cubic CaF2 (#225), H–vacancy complex (H_i–V_Ca), orthorhombic C_2v center, charge q = -1
functional: r²SCAN
H–F separation averaged over 2 neighbours of the defect's hydrogen atom (72-site supercell, single-k-point sampling): 1.151 angstrom
hydrogen–fluorine contact distance to the closest acceptor in front of the defect's H (supercell of 72 sites, single-k-point sampling): 1.156 angstrom
total magnetic moment (spin contribution): 0 μB